clean Ir(111), surface Ir atom (bonded to 9 Ir, and to Si of the adsorbate; level with the adsorbate-free surface's top heavy atom; one of 2 alike) beside reacted SiBr4 (split into Br2Si (on Ir) and 2 × Br (on Ir)), surface concentration Γ = 0.98 nm⁻² / RPBE ΔSCF on r²SCAN+rVV10 geometries (remark: its lab check passed, but had no case like this; other products may be lower) / core-level Ir 4f7/2 binding energy (from the Fermi level, calibrated to one measured line): 60.42 eV / core-level Ir 4f7/2 binding-energy shift (relative to the substrate's own line): -0.39 eV